First-principles data

- CuGeSiBAs4 (I-4): HSE06 formation energy -0.03 eV/atom
- SrY3Te4 (Pm-3m): r2SCAN+rVV10 formation energy -1.61 eV/atom
- Y2TeSe (R-3m): r2SCAN+rVV10 formation energy -1.81 eV/atom
- LaGa(BO3)2 (R-3): r²SCAN formation energy -2.83 eV/atom